Calculated properties

Crystal  Symmetry  Case  Method  Remark  Result
rhombohedral In$_3$Ga$_2$N$_5$  R3m, rhombohedral  -  PET-OMat-S (machine-learned potential)  -  bulk modulus B$_0$ 132 GPa
orthorhombic In$_4$Ga$_3$Sb$_7$  Imm2, orthorhombic  Al-on-In substitution ($\mathrm{Al_{In}}$) (site 1 of 4), 1 of 8 replaced  DFT (r2SCAN)  -  length of lattice vector a 4.488 Å; lattice parameter b 4.488 Å; unit-cell edge length c 44.48 Å; average bond length at the dopant site (4 nearest neighbors) 2.686 Å; ΔV$_{atom}$/V$_{atom}$ -1.334 %
IrCo2Ni  -  (11-20) film, about 8 Å thick  DFT (r2SCAN)  -  net spin moment 1.32 μB/atom
monoclinic In$_3$Ga$_5$Te$_4$Se$_4$  Pm, monoclinic  neutral In-on-Ga antisite ($\mathrm{In_{Ga}}$) (next to 1 Ga and 3 Se), 32 atoms per supercell  DFT (LDA)  -  theoretical largest spacing between adjacent energy levels near the Fermi level 0.325 eV; theoretical HOMO-LUMO gap 0.325 eV
(11-20) trigonal BaFeO$_6$I surface  P312, trigonal  thickness t = 5.2 Å  hybrid DFT (HSE06)  not the ground state; doubtful: the cell isn't fully relaxed  γ$_{surf}$ 1.06 J/m^2
tetragonal HfTe  P4/nmm, tetragonal  Bi-on-Hf substitution ($\mathrm{Bi_{Hf}}$), 1 of 16 replaced  DFT (LDA)  doubtful: it includes the strain energy of another functional's geometry  ΔE$_{sub}$ 2.13 eV
Mg4Rh5Zn  P4/mmm  (110) surface, 8.7 Å film  PET-OMAD-S (machine-learned potential)  -  γ$_{surf}$ 1.66 J/m^2
cubic ScNi$_4$Au  F-43m, cubic  Zn-on-Ni substitution ($\mathrm{Zn_{Ni}}$), 25% Zn substitution  DFT (r2SCAN)  -  length of lattice vector a 6.842 Å; average bond length at the dopant site (6 nearest neighbors) 2.406 Å; ΔV$_{atom}$/V$_{atom}$ 3.908 %
tetragonal Y$_2$Pt$_3$CuGe$_4$  P-4m2, tetragonal  neutral Y monovacancy ($\mathrm{V_{Y}}$), relative to the pure elements, supercell of 30 atoms  DFT (r2SCAN)  -  formation energy E$_f$ 4.35 eV
monoclinic WMo$_2$Ge$_3$Si$_3$  Cm, monoclinic  -  HSE12s  -  electronic DOS in a window of about ±0.4 eV centered on the Fermi energy 0.083 states/eV per atom
TaNbCo  Fmmm  (110) surface, 8.5 Å film  HSE12  -  E$_{vac}$ − E$_F$ 4.13 eV
triclinic Ta$_2$Mo$_9$  P-1, triclinic  -  DFT (PBEsol)  doubtful: it relaxed to a cell whose proportions differ from the given one's by over 8%  bulk modulus B$_0$ 268 GPa